Calculated properties

Task: estimate the r2SCAN result for GaAl2N3 (space group No. 119) (+2.4% [100] uniaxial strain, lateral dimensions fixed).
Answer: energy relative to the unstrained structure 7.528 meV per atom and uniaxial normal stress (compression negative) 9.453 GPa

Task: estimate the rev-vdW-DF2 result for LiBrF4 (space group No. 82).
Answer: enthalpy of formation -1.70 eV per atom